Calculations on shear displacement of 1/3[2-1-10] across the (0001) slip plane in SiC (carborundum) (space group P6$_3$mc, hexagonal) (in the shuffle set) with r²SCAN yield a magnitude of the slip vector of 3.075 Å.
Calculations on slip by 1/3[1-100] on (0001) in Ru (space group P63/mmc) with r²SCAN yield a magnitude of the slip vector of 1.561 Å.
Calculations on slip by 1/2[1-10] on (110) in ZrN (space group Fm-3m) (under 3% tensile strain along the plane's normal, counting the work against that constant stress) with r²SCAN yield a magnitude of the slip vector of 3.243 Å.
With r²SCAN, we obtain for shear displacement of 1/3[-12-10] across the (10-10) slip plane in InN (indium(III) nitride) (space group P6$_3$mc, hexagonal) (between atomic planes 2.05 Å apart, with 10×10²⁰ free holes per cm³) a magnitude of the slip vector of 3.548 Å.